formula; symmetry; expt.; method; result
ZnGeN2; I-42d; ZnGeN2 (Pna21): band gap = 3.3 eV (approximate value), band gap = 3.4 eV (direct); HSE06 hybrid DFT; "calculated least direct gap 2.96 eV; calculated band gap with spin-orbit coupling 2.96 eV"
Ti4V2O13; C2/c; -; HSE06 hybrid DFT; calculated least direct gap 2.98 eV
Li3Y3W2O12; Ia-3d; -; r2SCAN meta-GGA; "calculated least direct gap 3.85 eV; calculated band gap with spin-orbit coupling 3.78 eV"
RbGeI3; R3m; -; HSE06 hybrid DFT; calculated least direct gap 3.95 eV